crystal & space group & method & result \\
\hline
IrPtNi$_{2}$Si$_{5}$ & No. 44 & N12 & electronic density of states near the Fermi level (within about 0.2 eV) 0.352 states/eV per atom \\
Ti$_{6}$MgS$_{2}$ & No. 189 & PET-OMat-S (machine-learned potential) & Voigt–Reuss–Hill shear modulus 48.51 GPa; Hill Young's modulus E$_{H}$ 127.8 GPa; C$_{11}$ 174.6 GPa; C$_{12}$ 89.69 GPa; C$_{13}$ 88.29 GPa; C$_{33}$ 168.1 GPa \\